## BeCu2Se4Si in I-42m
GGA-PBEsol results
volume: 19.3 Å^3/atom